[DFT (PBEsol)] Ge1 O8 Si1 Sn2 in C2: conduction-band effective mass = 0.46 m0
[PW91] Al1 B2 N2 P1 in Cm, on the lattice of GaB2N2P: conduction-band effective mass = 0.73 m0
[PBE+D3(BJ)] Cl8 Sc1 Ta1 in P2: conduction-band effective mass = 2.75 m0
[DFT-LDA] ordered SnS1.5Se0.5 in P3m1: conduction-band effective mass = 0.33 m0
[r2SCAN meta-GGA] Hg1 Te1 in P3221 (remark: doubtful): conduction-band effective mass = 0.35 m0; vs expt.: Hg1 Te1 (F-43m): electron mass 0.029 m_e (5.1e+17 carriers per cm³, 300 K, at Fermi level, degenerate n-type, transverse magnetic field thermopower)
[DFT (PBE)] Cd2 O7 V2 in Fd-3m, on the lattice of Cd2Ta2O7: conduction-band effective mass = 0.76 m0
[DFT (PBEsol)] O3 Pd1 Se1, 2D form: conduction-band effective mass = 1.90 m0
[PBE+D3] ordered AlAs0.5Sb0.5 in P3m1: conduction-band effective mass = 0.10 m0
[DFT (PBE)] Mg3 S1 Se5 Zn3 in Cm, +0.75% biaxial strain in the (001) plane: conduction-band effective mass = 0.14 m0
[rev-vdW-DF2] I2 Se1 in P42/mnm: conduction-band effective mass = 0.42 m0
[DFT (PBE)] F6 Lu1 Y1 in P2/m: conduction-band effective mass = 0.54 m0
[PBE+D3(BJ)] ordered MoS0.25Se1.75 in P3m1, +1% biaxial strain in the (0001) plane (remark: doubtful): conduction-band effective mass = 0.71 m0